formula, symmetry, system, functional, remark, result
SrCa2PbS4, Imma, -, r²SCAN+rVV10, -, energy above the hull (EAH) 21 meV atom⁻¹; E_coh per atom 4.74 eV/atom; ρ 4.21 g/cc; SOC-corrected formation energy -1.985 eV/atom
CaV2B6, Immm, -, r2SCAN, -, elastic shear modulus 174 GPa; tensile modulus 408 GPa; ν 0.17; ρ 3.95 g/cc; inverse volume compressibility 207 GPa; elastic anisotropy index Aᵁ 0.25
PtCuAgIn, F-43m, -, r2SCAN, -, average Bader volume of Pt 20.9 Å^3; average Bader volume of Cu 12.3 Å^3; average Bader volume of Ag 16.4 Å^3; average Bader volume of In 14.9 Å^3
AgScTe2O8, Cmmm, -, r2SCAN, -, ε2 at 3 eV excluding the intraband (Drude) term 1.4; ε2 at 5 eV excluding the intraband (Drude) term 1.9
1T-Ta2CS2, -, -, r²SCAN+rVV10, -, spectral extent of optical hyperbolicity 1.13 eV; average imaginary part of the interband relative permittivity (800–2500 nm) 16
Ca5SbP2, I4/mcm, -, r²SCAN+rVV10 shifted to the HSE06 gap, -, index of refraction at 589 nm for light polarized perpendicular to the c-axis 3.21; refractive index for 589 nm light polarised parallel to the c-axis 3.36
InTaSe2, P-6m2, -, r2SCAN, -, ρλ along the worst axis 33.2 ×10⁻¹⁶ Ω m²
Ca2AgSn, P4/mmm, -, r2SCAN, "metallic, and in good metals electrons carry most of the heat", bulk-to-shear modulus ratio 1.70; P-wave velocity VP 4.01 km/s; transverse speed of sound 2.30 km/s; average elastic wave velocity vm 2.55 km/s; Debye temperature (ΘD) 255 K; theoretical minimum κL 0.54 W/(m K)
AlSnO(BO3), Pnma, -, r2SCAN, -, average Bader volume of Al 3.2 Å^3; average Bader volume of Sn 21.9 Å^3; average Bader volume of B 1.6 Å^3; average Bader volume of O 13.2 Å^3
YCo2RhSi2, Imma, -, r2SCAN, -, volume-normalised absorption cross-section of a small spherical particle in water over 400–700 nm 16 μm²/μm³; volume-normalised absorption cross-section of a small spherical particle in water over 700–1350 nm 4.6 μm²/μm³
Ba2Pt3RuO12, R-3m, -, HSE06, -, calculated energy gap for one spin direction 0.43 eV
LN-type ZnSnO3, -, Sn-119 Mossbauer data, r2SCAN, -, "δIS (Sn, rel. to CaSnO3 or SnO2) 0.13 mm/s; Sn quadrupole splitting -0.09 mm/s; EFG tensor eigenvalue Vzz for Sn 1.14 ×10²¹ V/m²; asymmetry parameter of the electric field gradient at Sn 0.00"
ErPt2Si2, I4/mmm, -, r2SCAN, -, average Bader volume of Er 15.2 Å^3; average Bader volume of Pt 21.4 Å^3; average Bader volume of Si 13.1 Å^3
Sr2CaSe3, P-3m1, -, r²SCAN+rVV10, -, average Bader volume of Sr 19.2 Å^3; average Bader volume of Ca 14.2 Å^3; average Bader volume of Se 40.1 Å^3
Rb3LiTl4Cl8, C2/m, -, r²SCAN+rVV10, -, average Bader volume of Rb 27.2 Å^3; average Bader volume of Li 4.9 Å^3; average Bader volume of Tl 33.2 Å^3; average Bader volume of Cl 35.8 Å^3
NaH5P2O6, Cc, -, r2SCAN, -, nearest-neighbour bond length d(H–O) 1.01 Å; nearest-neighbour bond length d(H–P) 1.39 Å; nearest-neighbour bond length d(P–O) 1.50 Å; nearest-neighbour bond length d(Na–O) 2.36 Å
Y4As3S, I4/mmm, -, r2SCAN, -, centre of gravity of the occupied S 3p states with respect to the Fermi energy -4.96 eV
Y2Rh3AuGe4, P-4m2, -, r2SCAN, -, ρλ along the worst axis 43.4 ×10⁻¹⁶ Ω m²; degree of spin polarization of the current 7 %
Na4NpS5, I4/m, -, r2SCAN, -, EFG tensor eigenvalue Vzz for Na 0.81 ×10²¹ V/m²; asymmetry parameter of the electric field gradient at Na 0.01; magnitude of the Na quadrupole coupling constant 2.03 MHz; max. NQR freq. (Na) 1.01 MHz
KCrAs2O7, P-1, -, r²SCAN+U, -, formation energy -1.83 eV/atom
Ni2Cu, P-3m1, -, r2SCAN, -, average Bader volume of Ni 10.8 Å^3; average Bader volume of Cu 10.8 Å^3
Sc2MgRh5Si2, P4/mbm, -, r2SCAN, -, "plasma energy 3.21 eV; √⟨v_F²⟩ 4.89 ×10⁵ m/s; ρλ 24.6 ×10⁻¹⁶ Ω m²; ħω_p,min 1.51 eV; ħω_p (max) 5.12 eV; resistivity–mean free path product along the best axis 10.1 ×10⁻¹⁶ Ω m²"
Sc2CoPt, Fm-3m, -, r2SCAN, -, μ_0M_s 0.18 T; degree of spin polarisation at the Fermi energy 78 %
In2Sn5, Immm, -, r2SCAN, -, ρλ along the worst axis 14.5 ×10⁻¹⁶ Ω m²
SrNiSb, C2/m, -, r²SCAN+rVV10, -, magnitude of the Ni quadrupole coupling constant 8.91 MHz; max. NQR freq. (Ni) 4.72 MHz; EFG tensor eigenvalue Vzz for Sb 7.23 ×10²¹ V/m²; asymmetry parameter of the electric field gradient at Sb 0.03; magnitude of the Sb quadrupole coupling constant 94.9 MHz; max. NQR freq. (Sb) 28.5 MHz
Sr2FeNbO6, P4/mmm, -, r²SCAN+U, -, EFG tensor eigenvalue Vzz for Sr -2.30 ×10²¹ V/m²; asymmetry parameter of the electric field gradient at Sr 0.66; magnitude of the Sr quadrupole coupling constant 17.0 MHz; max. NQR freq. (Sr) 2.72 MHz; EFG tensor eigenvalue Vzz for Fe -4.34 ×10²¹ V/m²; asymmetry parameter of the electric field gradient at Fe 0.00
C6H5IO, P21/c, -, r²SCAN+rVV10, -, hole effective mass along the c axis 0.80 mₑ; effective mass of holes in the b direction 3.0 mₑ
Zn6Ga12Sn, R-3m, -, r2SCAN, -, reflectivity (450 nm) 83 %; reflectivity (550 nm) 84 %; reflectivity (633 nm) 84 %; reflectivity (650 nm) 84 %
Ba2CuAgN, P21/m, -, r²SCAN+rVV10, -, volume-normalised absorption cross-section of a small spherical particle in water over 400–700 nm 21 μm²/μm³; volume-normalised absorption cross-section of a small spherical particle in water over 700–1350 nm 7.9 μm²/μm³
AlSb2Te2BrCl4, C2/c, -, r²SCAN+rVV10 shifted to the HSE06 gap, -, long-wavelength limit of the optical refractive index n∞ 2.74; ε_inf 7.50; n(589 nm) 3.23; Δn(λ → ∞) 0.425; birefringence value (Δn) at λ = 589 nm 1.032; direct absorption onset at α = 1 μm⁻¹ 1.75 eV
SrCuAu4In2, R-3m, -, r2SCAN, -, spectral extent of optical hyperbolicity 0.07 eV; average imaginary part of the interband relative permittivity (800–2500 nm) 27
PdSe, P42/mmc, -, r2SCAN, -, Pd 4d orbital occupancy per atom 9.0; centre of gravity of the occupied Pd 4d states with respect to the Fermi energy -2.33 eV; Se 4p orbital occupancy per atom 4.4; centre of gravity of the occupied Se 4p states with respect to the Fermi energy -3.23 eV